| Crystal | Symmetry | Theory | Result |
|---|---|---|---|
| Mo2CoIr | Pmm2 | r²SCAN | maximum ρλ over the transport axes 12.1 ×10⁻¹⁶ Ω m² |
| Au4Mg2CaSr | R-3m | r²SCAN | V/N 23.5 Å3/atom |